Computed values

When the aluminum–yttrium complex (Al_Hf–Y_Hf) in monoclinic HfO2 (charge -1, spin 1/2, about C1 symmetry, nucleus: Hf with 7 O at 2.03 to 2.28 Å, 3.71 Å from the atom with the most spin) is calculated with DD-PBE0 on HSE06 geometries (remark: this charge is never the stable one; the isotropic part lacks core polarization), the isotropic ¹⁷⁷Hf hyperfine coupling a is -4.38 MHz and the axial ¹⁷⁷Hf hyperfine coupling b (A∥ = a + 2b) is 1.01 MHz.
We ran PBEsol with a finer k-mesh on r2SCAN+rVV10 geometries on a shorted capacitor of wurtzite AlN (0001) between Ti-ended TiN(111) electrodes (8 cation planes thick, rock-salt TiN strained to fit the film, abrupt single-domain model, with 1/3 N added for each outermost cation at its top interface) (remark: not checked against measurements) and found that its energy difference between the polarities (polarized up minus down) is -1.67 J/m².